| formula | symmetry | functional | remark | result |
|---|---|---|---|---|
| anti-post-perovskite V3PN | - | r2SCAN + Boltzmann transport | this method missed its lab check; the mean free path is too short for Boltzmann transport to be reliable | electron mean free path at 295 K, as ρλ over the phonon-limited resistivity (along a) 1.65 nm; electron mean free path at 295 K, as ρλ over the phonon-limited resistivity (along b) 1.90 nm; electron mean free path at 295 K, as ρλ over the phonon-limited resistivity (along c) 1.94 nm; current-weighted electron mean free path at 295 K (along a) 2.02 nm; current-weighted electron mean free path at 295 K (along b) 2.10 nm; current-weighted electron mean free path at 295 K (along c) 2.16 nm |
| Cr3Si-type trimolybdenum silicide | - | RPBE + Boltzmann transport | the same calculation in r2SCAN missed its lab check | electron mean free path at 295 K, as ρλ over the phonon-limited resistivity 6.84 nm; current-weighted electron mean free path at 295 K 7.12 nm |
| β-brass (ZnCu) | - | r2SCAN + Boltzmann transport | this method missed its lab check | electron mean free path at 295 K, as ρλ over the phonon-limited resistivity 18.4 nm; current-weighted electron mean free path at 295 K 19.2 nm |
| Pt8Ti | I4/mmm | RPBE + Boltzmann transport | the same calculation in r2SCAN missed its lab check | electron mean free path at 295 K, as ρλ over the phonon-limited resistivity (along a) 5.85 nm; electron mean free path at 295 K, as ρλ over the phonon-limited resistivity (along c) 5.88 nm; current-weighted electron mean free path at 295 K (along a) 7.36 nm; current-weighted electron mean free path at 295 K (along c) 7.29 nm |
| In3Ni2 | P-3m1 | PBEsol + Boltzmann transport | the same calculation in r2SCAN missed its lab check | electron mean free path at 295 K, as ρλ over the phonon-limited resistivity (along a) 19.5 nm; electron mean free path at 295 K, as ρλ over the phonon-limited resistivity (along c) 20.2 nm; current-weighted electron mean free path at 295 K (along a) 20.8 nm; current-weighted electron mean free path at 295 K (along c) 21.8 nm |
| NiAs-type nickel antimonide | - | r2SCAN + Boltzmann transport | this method missed its lab check | electron mean free path at 295 K, as ρλ over the phonon-limited resistivity (along a) 13.0 nm; electron mean free path at 295 K, as ρλ over the phonon-limited resistivity (along c) 10.6 nm; current-weighted electron mean free path at 295 K (along a) 13.4 nm; current-weighted electron mean free path at 295 K (along c) 12.5 nm |
| BiPd | P6_3/mmc | r2SCAN with spin–orbit coupling + Boltzmann transport | the same calculation in r2SCAN missed its lab check | electron mean free path at 295 K, as ρλ over the phonon-limited resistivity (along a) 8.73 nm; electron mean free path at 295 K, as ρλ over the phonon-limited resistivity (along c) 8.39 nm; current-weighted electron mean free path at 295 K (along a) 9.39 nm; current-weighted electron mean free path at 295 K (along c) 9.78 nm |
| calcium nickel nitride | P4_2/mmc | PBEsol + Boltzmann transport | the same calculation in r2SCAN missed its lab check | electron mean free path at 295 K, as ρλ over the phonon-limited resistivity (along a) 34.6 nm; electron mean free path at 295 K, as ρλ over the phonon-limited resistivity (along c) 26.1 nm; current-weighted electron mean free path at 295 K (along a) 35.8 nm; current-weighted electron mean free path at 295 K (along c) 29.6 nm |
| θ-Ga2Cu | - | PBEsol + Boltzmann transport | the same calculation in r2SCAN missed its lab check | electron mean free path at 295 K, as ρλ over the phonon-limited resistivity (along a) 13.9 nm; electron mean free path at 295 K, as ρλ over the phonon-limited resistivity (along c) 14.2 nm; current-weighted electron mean free path at 295 K (along a) 14.5 nm; current-weighted electron mean free path at 295 K (along c) 14.5 nm |
| Rh2CaGe2 | I4/mmm | r2SCAN with spin–orbit coupling + Boltzmann transport | the same calculation in r2SCAN missed its lab check | electron mean free path at 295 K, as ρλ over the phonon-limited resistivity (along a) 12.8 nm; electron mean free path at 295 K, as ρλ over the phonon-limited resistivity (along c) 16.1 nm; current-weighted electron mean free path at 295 K (along a) 13.8 nm; current-weighted electron mean free path at 295 K (along c) 16.4 nm |
| cubic Laves phase Mo2Hf | - | r2SCAN with spin–orbit coupling + Boltzmann transport | the same calculation in r2SCAN missed its lab check | electron mean free path at 295 K, as ρλ over the phonon-limited resistivity 10.1 nm; current-weighted electron mean free path at 295 K 11.0 nm |
| D019 Al3Y | P63/mmc | r2SCAN + Boltzmann transport | this method missed its lab check | electron mean free path at 295 K, as ρλ over the phonon-limited resistivity (along a) 11.5 nm; electron mean free path at 295 K, as ρλ over the phonon-limited resistivity (along c) 11.9 nm; current-weighted electron mean free path at 295 K (along a) 12.5 nm; current-weighted electron mean free path at 295 K (along c) 12.9 nm |
| Ni2LuGe2 | I4/mmm | PBEsol + Boltzmann transport | the same calculation in r2SCAN missed its lab check | electron mean free path at 295 K, as ρλ over the phonon-limited resistivity (along a) 3.98 nm; electron mean free path at 295 K, as ρλ over the phonon-limited resistivity (along c) 5.25 nm; current-weighted electron mean free path at 295 K (along a) 5.10 nm; current-weighted electron mean free path at 295 K (along c) 5.97 nm |
| GaAuLi2 | F-43m | RPBE + Boltzmann transport | the same calculation in r2SCAN missed its lab check | electron mean free path at 295 K, as ρλ over the phonon-limited resistivity 8.82 nm; current-weighted electron mean free path at 295 K 9.09 nm |
| PbTi2C MAX phase | - | r2SCAN + Boltzmann transport | this method missed its lab check | electron mean free path at 295 K, as ρλ over the phonon-limited resistivity (along a) 6.54 nm; electron mean free path at 295 K, as ρλ over the phonon-limited resistivity (along c) 6.20 nm; current-weighted electron mean free path at 295 K (along a) 7.13 nm; current-weighted electron mean free path at 295 K (along c) 6.71 nm |
| L1₂-ordered AgPt3 | - | PBEsol + Boltzmann transport | the same calculation in r2SCAN missed its lab check | electron mean free path at 295 K, as ρλ over the phonon-limited resistivity 8.88 nm; current-weighted electron mean free path at 295 K 11.7 nm |
| Pd3Ca2Ge | R-3m | RPBE + Boltzmann transport | the same calculation in r2SCAN missed its lab check | electron mean free path at 295 K, as ρλ over the phonon-limited resistivity (along a) 14.2 nm; electron mean free path at 295 K, as ρλ over the phonon-limited resistivity (along c) 14.5 nm; current-weighted electron mean free path at 295 K (along a) 15.6 nm; current-weighted electron mean free path at 295 K (along c) 15.4 nm |
| Pd2B | Pnnm | r2SCAN + Boltzmann transport | this method missed its lab check | electron mean free path at 295 K, as ρλ over the phonon-limited resistivity (along a) 12.6 nm; electron mean free path at 295 K, as ρλ over the phonon-limited resistivity (along b) 10.1 nm; electron mean free path at 295 K, as ρλ over the phonon-limited resistivity (along c) 9.87 nm; current-weighted electron mean free path at 295 K (along a) 13.6 nm; current-weighted electron mean free path at 295 K (along b) 11.1 nm; current-weighted electron mean free path at 295 K (along c) 11.1 nm |
| Nb3Be2 | P4/mbm | r2SCAN + Boltzmann transport | this method missed its lab check; the mean free path is too short for Boltzmann transport to be reliable | electron mean free path at 295 K, as ρλ over the phonon-limited resistivity (along a) 2.22 nm; electron mean free path at 295 K, as ρλ over the phonon-limited resistivity (along c) 2.58 nm; current-weighted electron mean free path at 295 K (along a) 2.57 nm; current-weighted electron mean free path at 295 K (along c) 2.89 nm |
| MgCuSn | F-43m | RPBE + Boltzmann transport | the same calculation in r2SCAN missed its lab check | electron mean free path at 295 K, as ρλ over the phonon-limited resistivity 16.7 nm; current-weighted electron mean free path at 295 K 17.5 nm |
| Pt7Li | Fm-3m | r2SCAN with spin–orbit coupling + Boltzmann transport | the same calculation in r2SCAN missed its lab check | electron mean free path at 295 K, as ρλ over the phonon-limited resistivity 4.19 nm; current-weighted electron mean free path at 295 K 5.02 nm |
| Nb2B3 | Cmcm | r2SCAN + Boltzmann transport | this method missed its lab check | electron mean free path at 295 K, as ρλ over the phonon-limited resistivity (along a) 9.14 nm; electron mean free path at 295 K, as ρλ over the phonon-limited resistivity (along b) 8.85 nm; electron mean free path at 295 K, as ρλ over the phonon-limited resistivity (along c) 9.76 nm; current-weighted electron mean free path at 295 K (along a) 10.1 nm; current-weighted electron mean free path at 295 K (along b) 9.65 nm; current-weighted electron mean free path at 295 K (along c) 10.6 nm |
| niobium monosulfide | P-6m2 | r2SCAN with spin–orbit coupling + Boltzmann transport | the same calculation in r2SCAN missed its lab check | electron mean free path at 295 K, as ρλ over the phonon-limited resistivity (along a) 4.16 nm; electron mean free path at 295 K, as ρλ over the phonon-limited resistivity (along c) 4.87 nm; current-weighted electron mean free path at 295 K (along a) 4.43 nm; current-weighted electron mean free path at 295 K (along c) 5.13 nm |
| MnP-type NiSi | Pnma | r2SCAN + Boltzmann transport | this method missed its lab check | electron mean free path at 295 K, as ρλ over the phonon-limited resistivity (along a) 12.2 nm; electron mean free path at 295 K, as ρλ over the phonon-limited resistivity (along b) 13.7 nm; electron mean free path at 295 K, as ρλ over the phonon-limited resistivity (along c) 15.8 nm; current-weighted electron mean free path at 295 K (along a) 13.0 nm; current-weighted electron mean free path at 295 K (along b) 14.7 nm; current-weighted electron mean free path at 295 K (along c) 16.1 nm |
| beta-zirconium monosilicide | - | RPBE + Boltzmann transport | the same calculation in r2SCAN missed its lab check | electron mean free path at 295 K, as ρλ over the phonon-limited resistivity (along a) 17.6 nm; electron mean free path at 295 K, as ρλ over the phonon-limited resistivity (along b) 16.5 nm; electron mean free path at 295 K, as ρλ over the phonon-limited resistivity (along c) 18.5 nm; current-weighted electron mean free path at 295 K (along a) 19.5 nm; current-weighted electron mean free path at 295 K (along b) 17.5 nm; current-weighted electron mean free path at 295 K (along c) 19.9 nm |
| D019 Rh3Mo | P6_3/mmc | r2SCAN with spin–orbit coupling + Boltzmann transport | the same calculation in r2SCAN missed its lab check | electron mean free path at 295 K, as ρλ over the phonon-limited resistivity (along a) 4.82 nm; electron mean free path at 295 K, as ρλ over the phonon-limited resistivity (along c) 3.89 nm; current-weighted electron mean free path at 295 K (along a) 6.46 nm; current-weighted electron mean free path at 295 K (along c) 5.36 nm |
| CsCl-type InPd | - | RPBE + Boltzmann transport | the same calculation in r2SCAN missed its lab check | electron mean free path at 295 K, as ρλ over the phonon-limited resistivity 4.82 nm; current-weighted electron mean free path at 295 K 5.18 nm |
| OsSi | Pm-3m | PBEsol + Boltzmann transport | the same calculation in r2SCAN missed its lab check | electron mean free path at 295 K, as ρλ over the phonon-limited resistivity 36.8 nm; current-weighted electron mean free path at 295 K 42.3 nm |
| In2IrLi | Fm-3m | r2SCAN with spin–orbit coupling + Boltzmann transport | the same calculation in r2SCAN missed its lab check | electron mean free path at 295 K, as ρλ over the phonon-limited resistivity 9.69 nm; current-weighted electron mean free path at 295 K 10.6 nm |
| Ni3Si | Pm-3m | r2SCAN + Boltzmann transport | this method missed its lab check | electron mean free path at 295 K, as ρλ over the phonon-limited resistivity 6.83 nm; current-weighted electron mean free path at 295 K 9.42 nm |
| PdY | Cmcm | r2SCAN with spin–orbit coupling + Boltzmann transport | the same calculation in r2SCAN missed its lab check | electron mean free path at 295 K, as ρλ over the phonon-limited resistivity (along a) 7.88 nm; electron mean free path at 295 K, as ρλ over the phonon-limited resistivity (along b) 8.40 nm; electron mean free path at 295 K, as ρλ over the phonon-limited resistivity (along c) 8.05 nm; current-weighted electron mean free path at 295 K (along a) 8.75 nm; current-weighted electron mean free path at 295 K (along b) 8.78 nm; current-weighted electron mean free path at 295 K (along c) 8.70 nm |
| Ni3Sn | P63/mmc | PBEsol + Boltzmann transport | the same calculation in r2SCAN missed its lab check | electron mean free path at 295 K, as ρλ over the phonon-limited resistivity (along a) 12.1 nm; electron mean free path at 295 K, as ρλ over the phonon-limited resistivity (along c) 11.6 nm; current-weighted electron mean free path at 295 K (along a) 13.4 nm; current-weighted electron mean free path at 295 K (along c) 12.9 nm |